Computed values

formula; system; functional; remark; reaction energy (final less initial state) [eV]
V_O near the interface of SiO2 on Si0.5Ge0.5(001), Si0.5Ge0.5 lattice-matched in plane to Si; 2.0 Å into the amorphous SiO2 from interface 1, total charge 0, reaction: Si-Si + HF → Si-F + H-Si; RPBE; "one path at one site in one model; an end point may not be fully relaxed; the path dips below its end; the products have a lower arrangement; not checked against measurements"; -0.36
normal Al-O bond in the near-interface region of Al2O3 on As-terminated In0.5Ga0.5As(001); 1.0 Å into the amorphous Al2O3 from interface 1, the upper As-terminated (001) face of In0.5Ga0.5As against Al2O3, total charge 0, reaction: Al-O + HCl → Al-Cl + H-O; DFT (r2SCAN); "one path at one site in one model; the bonds that change differ from those named; an end point may not be fully relaxed; the path dips below its start; not checked against measurements"; -0.70